DFT results

When the reaction HfCl4 → HfCl3* + Cl* at a full inhibitor layer of octylphosphonic acid (bound by OctPO3H2 + OH* → PC8H17O3* + H* + H2O; 5.0 per nm²) on amorphous HfO2 with 6.7 OH/nm² (A = 1.19 nm², P = 10 Pa) is calculated with transition-state theory on HSE06-D3(BJ)//r2SCAN+rVV10 (remark: not checked against measurements; from a constrained structure, not a true saddle; one patch of a glass that a learned potential made; the reference layer relaxed to a lower form; with estimated vibrations), the log10(k/s⁻¹) from the adsorbed state at 250 °C is -20.5.
When the reaction O-H* + Cu(hfac)2 → O-Cu(hfac)* + Hhfac (Cu(hfac)2 = bis(hexafluoroacetylacetonato)copper) on amorphous SiO2 with 4.1 OH/nm² (in-plane cell area 2.90 nm²) is calculated with optB88-vdW//r2SCAN+rVV10 (remark: r2SCAN+rVV10 missed its lab check on barriers; one patch of a glass that a learned potential made; the slab has a lower form), the activation barrier from the adsorbed state is 1.01 eV and the transition-state energy relative to the separated reactants is -0.58 eV.
When HfCl4 adsorbed on a full inhibitor layer of 3-hexyne (bound by hexyne + H* → C6H11*; 3.1 per nm²), less one molecule per cell, on TiN(111) + 1 ML O (next-layer N sites) + 1/3 ML H (on O) (in-plane cell area 1.62 nm²) is calculated with transition-state theory on rev-vdW-DF2//r2SCAN+rVV10 (remark: not checked against measurements; with estimated vibrations), the lg(k_des/s⁻¹), molecular desorption, T = 150 °C is 12.4.
We ran RPBE//r2SCAN+rVV10 on the reaction Hf(MeCp)2Me(OMe) → C14H19HfO* + H* (by C-H scission; Hf(MeCp)2Me(OMe) = methoxo(methyl)bis(methylcyclopentadienyl)hafnium) on Ru(0001)-(1×1)-H with H in fcc sites (in-plane cell area 1.01 nm²) (remark: r2SCAN+rVV10 missed its lab check on barriers; crowded by its periodic images) and found that its activation barrier from the adsorbed state is 1.88 eV.
We ran transition-state theory on r2SCAN+rVV10 on the reaction MoO2Cl2 → MoO2Cl* + Cl* at a full inhibitor layer of pinacolborane (bound by HBpin → BC6H12O2* + ½ H2; 2.6 per nm²) on clean (110) surface of molybdenum (A = 1.54 nm², P = 10 Pa) (remark: not checked against measurements; from a constrained structure, not a true saddle; other bonds change too; the adsorbed precursor is ionized, so this holds only at about one per cell; the top may be a constrained point on the way into the layer; with estimated vibrations) and found that its log10 of net reaction events per site per second at 250 °C, disregarding competing reactions is -2.5, its log10 of net reaction events per site per second at 400 °C, disregarding competing reactions is -2.0 and its log10 of net reaction events per site per second at 550 °C, disregarding competing reactions is -1.7.
We ran r2SCAN+rVV10 on the reaction Ru(chd)(CO)3 → Ru(CO)3* + chd* (Ru(chd)(CO)3 = tricarbonyl(1,3-cyclohexadiene)ruthenium) at a full inhibitor layer of acetylacetone (enol) (bound by Hacac → C5H7O2* + ½ H2; 2.7 per nm²), less one molecule per cell, on clean (111) surface of copper (in-plane cell area 1.48 nm²) (remark: the inhibitors move aside, over an unknown barrier) and found that its Bader partial charge on the reacting Ru atom in the transition-state structure is 0.48 e.
We ran r2SCAN+rVV10 on the reaction MoO2(acac)2 → C10H13MoO6* + H* (by C-H scission; MoO2(acac)2 = bis(acetylacetonato)dioxomolybdenum) at a full inhibitor layer of (dimethylamino)trimethylsilane (bound by SiMe3(NMe2) → SiC5H14N* + ½ H2; 2.0 per nm²), less one molecule per cell, on bare W(110) (1.48 nm² cell) and found that its reacting C-H distance at the transition state is 1.45 Å, its reacting H-W distance at the transition state is 1.82 Å and its reacting C-W distance at the transition state is 2.34 Å.
When the reaction O-H* + MoCl5 → O-MoCl4* + HCl at a full inhibitor layer of acetylacetone (enol) (bound by Hacac + OH* → C5H7O2* + H2O; 3.6 per nm²), less one molecule per cell, on amorphous Al2O3 with 7.2 OH/nm² (A = 1.11 nm², P = 10 Pa) is calculated with transition-state theory on rev-vdW-DF2//r2SCAN+rVV10 (remark: not checked against measurements; a product has no bond to the surface, and might desorb; a surface atom is drawn up, over an unknown barrier; from a constrained structure, not a true saddle; one patch of a glass that a learned potential made; the slab has a lower form; the top may be a constrained point on the way into the layer; with estimated vibrations), the log10 of net reaction events per site per second at 250 °C, disregarding competing reactions is 0.4, the log10 of net reaction events per site per second at 400 °C, disregarding competing reactions is 0.1 and the log10 of net reaction events per site per second at 550 °C, disregarding competing reactions is 0.0.